DFT results

Crystal	Space group	System	Method	Remark	Result
ZrVN2	P4/mmm	-	DFT-PBE	not the ground state	DOS near EF (about ±0.2 eV) 0.732 states/eV per atom; mean Fermi velocity ⟨vF⟩ 3.696 10⁵ m/s; degree of spin polarisation around EF 46.92 %; maximum local spin moment 1.237 μ_B
BaFCl	F4̄3m	-	RPBE	-	computed band gap Eg 6.54 eV
InP	-	sheet	DFT-PBE	doubtful	electronic DOS g(EF) 0.140 states/eV per atom
MoS2	-	sheet	HSE06@PBE	-	electron affinity (EA) 3.72 eV
Ti₃MoS₈	P6̄m2	uniaxial strain ε = +0.8% along [112̄0]	PBE+D3(BJ)	doubtful	DOS near EF (about ±0.4 eV) 0.268 states/eV per atom
LiVBr4	I41md	-	revPBE	doubtful	DOS near EF (about ±0.4 eV) 0.506 states/eV per atom; degree of spin polarisation around EF 99.98 %
GeC	P6̄m2	-	DFT (LDA)	without LO-TO splitting	highest phonon wavenumber at q = 0 (without LO–TO splitting) 879 cm-1
NaScHf2O6	I-42m	-	DFT-PBE	-	a-axis length 5.544 angstrom; c 8.246 angstrom; theoretical density 6.827 g cm⁻³; mean nearest-neighbour distance 2.153 angstrom; distance from scandium to the closest atom in its first coordination shell 2.151 angstrom; longest Sc bond length in the first coordination shell 2.151 angstrom